Simulation summary

## CaAs₃ [P1̄, triclinic], (100)-oriented surface, outermost layer As, subsurface Ca
r2SCAN results
surface energy γ: 0.8 J m-2

## BaAgSeF [P4/nmm, tetragonal], (101)-oriented surface, outermost layer Se, subsurface AgF
r2SCAN results
theoretical energy gap at the surface: 1.24 eV

## SrRh₂O₄ [Pmmn, orthorhombic], (011)-oriented surface, outermost layer half a layer of O, subsurface Sr, 2 O and 4 Rh and, on the other side, outermost layer half a layer of O, subsurface Sr
r2SCAN results
average surface energy: 1.45 J m-2
offset of occupied surface levels above the VB edge: 0.64 eV
empty surface state depth below EC: 0.64 eV
mean tensile surface stress averaged over in-plane directions: 1.2 N/m

## ScWN₃ [P2₁/m, monoclinic], H in an interstitial position, at the defect's most favorable μ limit
r²SCAN with HSE06 band edges results
remark: further charges may be stable
defect formation energy at mid-gap: 0.12 eV